Computed values

1. MoPb₂ (space group P6₂22): GGA-PBE volume 23 Å³ per atom
2. Li₂TaNbO₆ (space group C2), -2% uniaxial strain along [010]: GGA-PBE calculated band gap 3.8 eV